Computed values

## ScZrN in P-6m2, -1.5% biaxial strain in the (11-20) plane
PBEsol results
remark: without LO-TO splitting
highest optical phonon frequency at Γ: 574 cm⁻¹